First-principles data

HSE06 hybrid DFT run on orthorhombic CaNb2O4 (space group #57) finished: ε_∞ = 7.73, frequency of the lowest Γ-point optical mode = 34 cm-1, maximum phonon frequency ω_max at Γ (with NAC) = 745 cm-1
r2SCAN meta-GGA run on monoclinic Rb2NaSbSeS3 (space group #8) finished: ε_∞ = 3.98